disordered RuO2 layer on Ru(0001), with 3.8 OH per nm² (a model of ruthenium's native oxide), acetylacetone (enol) adsorbed, surface cell area 1.57 nm² by transition-state theory on r²SCAN+rVV10 (remark: not checked against measurements; one patch of a glass that a learned potential made) => Arrhenius activation energy for molecular desorption (250 °C) 1.30 eV, log10 of the pre-exponential factor for molecular desorption in s⁻¹ at 250 °C 18.8, log10 of the rate coefficient for molecular desorption in s⁻¹ at 150 °C 3.3, log10 of the rate coefficient for molecular desorption in s⁻¹ at 250 °C 6.3, log10 of the rate coefficient for molecular desorption in s⁻¹ at 350 °C 8.3, log10 of the rate coefficient for molecular desorption in s⁻¹ at 450 °C 9.7
amorphous Si3N4 with 4.3 NH2 and 4.3 NH per nm², (ethylcyclopentadienyl)(pyrrolyl)ruthenium adsorbed on a full inhibitor layer of acetylacetone (enol) (bound by Hacac + NH2* → C5H7O2* + NH3; 3.4 per nm²), 1.16 nm² cell by transition-state theory on r²SCAN+rVV10 (remark: not checked against measurements; one patch of a glass that a learned potential made; the slab has a lower form; with estimated vibrations) => Arrhenius activation energy for molecular desorption (250 °C) 0.62 eV, log10 of the pre-exponential factor for molecular desorption in s⁻¹ at 250 °C 18.0, log10 of the rate coefficient for molecular desorption in s⁻¹ at 150 °C 10.5, log10 of the rate coefficient for molecular desorption in s⁻¹ at 250 °C 12.0, log10 of the rate coefficient for molecular desorption in s⁻¹ at 350 °C 12.9
bare amorphous Al2O3 substrate, HfCl4 adsorbed, surface cell area 1.11 nm² by transition-state theory on r²SCAN+rVV10 (remark: one patch of a glass that a learned potential made) => Arrhenius activation energy for molecular desorption (250 °C) 2.97 eV, log10 of the pre-exponential factor for molecular desorption in s⁻¹ at 250 °C 17.7, log10 of the rate coefficient for molecular desorption in s⁻¹ at 150 °C -17.7, log10 of the rate coefficient for molecular desorption in s⁻¹ at 250 °C -10.9, log10 of the rate coefficient for molecular desorption in s⁻¹ at 350 °C -6.4, log10 of the rate coefficient for molecular desorption in s⁻¹ at 450 °C -3.1
a-HfO2 with a surface OH coverage of 6.7 per nm², tetrakis(ethylmethylamido)hafnium adsorbed on a full inhibitor layer of bis(dimethylamino)dimethylsilane (bound by SiMe2(NMe2)2 + H* → SiC4H12N* + C2H7N; 1.7 per nm²), surface cell area 1.19 nm² by transition-state theory on ωB97M-V//r²SCAN+rVV10 (remark: not checked against measurements; one patch of a glass that a learned potential made; with estimated vibrations) => Arrhenius activation energy for molecular desorption (250 °C) 1.06 eV, log10 of the rate coefficient for molecular desorption in s⁻¹ at 150 °C 7.8, log10 of the rate coefficient for molecular desorption in s⁻¹ at 250 °C 10.2, log10 of the rate coefficient for molecular desorption in s⁻¹ at 350 °C 11.8
pristine W(110), methoxo(methyl)bis(methylcyclopentadienyl)hafnium adsorbed on a full inhibitor layer of butanal (bound by butanal → C4H7O* + ½ H2; 4.0 per nm²), surface cell area 1.48 nm² by transition-state theory on r²SCAN+rVV10 (remark: not checked against measurements; with estimated vibrations) => Arrhenius activation energy for molecular desorption (250 °C) 0.66 eV, log10 of the pre-exponential factor for molecular desorption in s⁻¹ at 250 °C 18.8, log10 of the rate coefficient for molecular desorption in s⁻¹ at 150 °C 10.8, log10 of the rate coefficient for molecular desorption in s⁻¹ at 250 °C 12.4
pristine Cu(111), MoCl5 adsorbed, surface cell area 0.88 nm² by transition-state theory on rev-vdW-DF2//r²SCAN+rVV10 (remark: this method missed its lab check on desorption) => Arrhenius activation energy for molecular desorption (250 °C) 2.53 eV, log10 of the rate coefficient for molecular desorption in s⁻¹ at 150 °C -12.6, log10 of the rate coefficient for molecular desorption in s⁻¹ at 250 °C -6.9, log10 of the rate coefficient for molecular desorption in s⁻¹ at 350 °C -3.0, log10 of the rate coefficient for molecular desorption in s⁻¹ at 450 °C -0.2
clean TiN(100) surface, TiCl4 adsorbed on a full inhibitor layer of bis(dimethylamino)dimethylsilane (bound by SiMe2(NMe2)2 → SiC4H12N* + C2H6N*; 1.1 per nm²), less one molecule per cell,, surface cell area 1.78 nm² by transition-state theory on rev-vdW-DF2//r²SCAN+rVV10 (remark: not checked against measurements; its electronic state is in doubt; with estimated vibrations) => Arrhenius activation energy for molecular desorption (250 °C) 3.91 eV, log10 of the rate coefficient for molecular desorption in s⁻¹ at 150 °C -28.4, log10 of the rate coefficient for molecular desorption in s⁻¹ at 250 °C -19.5, log10 of the rate coefficient for molecular desorption in s⁻¹ at 350 °C -13.4
pristine Ru(0001), HfCl4 adsorbed on a full inhibitor layer of 1,2,4-triazole (bound by triazole → C2H3N3*; 3.8 per nm²), surface cell area 1.57 nm² by transition-state theory on rev-vdW-DF2//r²SCAN+rVV10 (remark: not checked against measurements; with estimated vibrations) => Arrhenius activation energy for molecular desorption (250 °C) 2.10 eV, log10 of the rate coefficient for molecular desorption in s⁻¹ at 150 °C -7.5, log10 of the rate coefficient for molecular desorption in s⁻¹ at 250 °C -2.7, log10 of the rate coefficient for molecular desorption in s⁻¹ at 350 °C 0.6
pristine Mo(110), Mo(CO)6 adsorbed on a full inhibitor layer of benzenethiol (bound by PhSH → C6H5* + S* + ½ H2; 2.0 per nm²), surface cell area 1.54 nm² by transition-state theory on r²SCAN+rVV10 (remark: not checked against measurements; with estimated vibrations) => Arrhenius activation energy for molecular desorption (250 °C) 0.40 eV, log10 of the pre-exponential factor for molecular desorption in s⁻¹ at 250 °C 16.4, log10 of the rate coefficient for molecular desorption in s⁻¹ at 150 °C 11.6, log10 of the rate coefficient for molecular desorption in s⁻¹ at 250 °C 12.6
α-cristobalite SiO2(101) with 4.9 single silanols per nm², HfCl4 adsorbed, 1.63 nm² cell by transition-state theory on HSE06-D3(BJ)//r²SCAN+rVV10 (remark: not checked against measurements) => Arrhenius activation energy for molecular desorption (250 °C) 1.13 eV, log10 of the rate coefficient for molecular desorption in s⁻¹ at 150 °C 4.4, log10 of the rate coefficient for molecular desorption in s⁻¹ at 250 °C 7.0, log10 of the rate coefficient for molecular desorption in s⁻¹ at 350 °C 8.7, log10 of the rate coefficient for molecular desorption in s⁻¹ at 450 °C 10.0
a-TiO2 with a surface OH coverage of 4.1 per nm², MoO2Cl2 adsorbed on a full inhibitor layer of butylphosphonic acid (bound by BuPO3H2 + OH* → PC4H10O3* + H2O; 3.4 per nm²), surface cell area 1.46 nm² by transition-state theory on ωB97M-V//r²SCAN+rVV10 (remark: not checked against measurements; one patch of a glass that a learned potential made; with estimated vibrations) => Arrhenius activation energy for molecular desorption (400 °C) 0.73 eV, log10 of the rate coefficient for molecular desorption in s⁻¹ at 250 °C 10.9, log10 of the rate coefficient for molecular desorption in s⁻¹ at 400 °C 12.4
hydroxylated monoclinic ZrO2(-111), with 4.5 bridging OH per nm², bis(dimethylamino)dimethylsilane adsorbed, 1.33 nm² cell by transition-state theory on ωB97M-V//r²SCAN+rVV10 (remark: not checked against measurements; includes a rearrangement of the surface) => Arrhenius activation energy for molecular desorption (250 °C) 1.59 eV, log10 of the rate coefficient for molecular desorption in s⁻¹ at 150 °C 2.0, log10 of the rate coefficient for molecular desorption in s⁻¹ at 250 °C 5.7, log10 of the rate coefficient for molecular desorption in s⁻¹ at 350 °C 8.1, log10 of the rate coefficient for molecular desorption in s⁻¹ at 450 °C 9.9
amorphous MoO3 with 4.1 OH per nm² (a model of molybdenum's native oxide), butanethiol adsorbed, 1.46 nm² cell by transition-state theory on rev-vdW-DF2//r²SCAN+rVV10 (remark: not checked against measurements; one patch of a glass that a learned potential made) => Arrhenius activation energy for molecular desorption (250 °C) 0.70 eV, log10 of the rate coefficient for molecular desorption in s⁻¹ at 150 °C 9.3, log10 of the rate coefficient for molecular desorption in s⁻¹ at 250 °C 10.9, log10 of the rate coefficient for molecular desorption in s⁻¹ at 350 °C 12.0, log10 of the rate coefficient for molecular desorption in s⁻¹ at 450 °C 12.8
a-Ta2O5 with a surface OH coverage of 4.7 per nm², tetrakis(dimethylamido)molybdenum adsorbed, surface cell area 1.27 nm² by transition-state theory on HSE06-D3(BJ)//r²SCAN+rVV10 (remark: not checked against measurements; one patch of a glass that a learned potential made; the slab has a lower form) => Arrhenius activation energy for molecular desorption (250 °C) 1.30 eV, log10 of the rate coefficient for molecular desorption in s⁻¹ at 150 °C 9.0, log10 of the rate coefficient for molecular desorption in s⁻¹ at 250 °C 12.0
Cu2O(100) with 5.6 bridging OH per nm² (a model of copper's native oxide), tricarbonyl(1,3-cyclohexadiene)ruthenium adsorbed, 1.43 nm² cell by transition-state theory on rev-vdW-DF2//r²SCAN+rVV10 (remark: not checked against measurements) => Arrhenius activation energy for molecular desorption (250 °C) 0.48 eV, log10 of the rate coefficient for molecular desorption in s⁻¹ at 150 °C 11.9, log10 of the rate coefficient for molecular desorption in s⁻¹ at 250 °C 13.0
a-WO3 surface (4.1 OH nm⁻²) representing the native oxide of tungsten, trimethoxy(propyl)silane adsorbed, surface cell area 1.46 nm² by transition-state theory on rev-vdW-DF2//r²SCAN+rVV10 (remark: not checked against measurements; one patch of a glass that a learned potential made) => Arrhenius activation energy for molecular desorption (250 °C) 1.02 eV, log10 of the rate coefficient for molecular desorption in s⁻¹ at 150 °C 7.7, log10 of the rate coefficient for molecular desorption in s⁻¹ at 250 °C 10.0, log10 of the rate coefficient for molecular desorption in s⁻¹ at 350 °C 11.6, log10 of the rate coefficient for molecular desorption in s⁻¹ at 450 °C 12.7